First-principles data

## bare (0001) β-Si3N4, N atom (bonded to 2 C and Si, and to Si of the surface) of intact adsorbed SiMe3(NMe2), at a coverage of 0.67/nm²
r²SCAN ΔSCF on r²SCAN+rVV10 geometries results
remark: not checked against measurements; the surface is metastable, as it has a lower form; at best metastable, as a reacted form is lower
N 1s core-electron binding energy (CEBE) relative to that of N with 2 C and one Si as bonded neighbours in the free Me3SiNMe2 molecule: 2.03 eV
N 1s XPS binding energy shift due to initial-state effects, relative to N attached to 2 C and Si in N-(trimethylsilyl)dimethylamine (TMSDMA) vapor: 3.58 eV
relaxation contribution to the N 1s XPS chemical shift (referenced to N with 2 C and one Si as bonded neighbors in TMSDMA vapor): -1.55 eV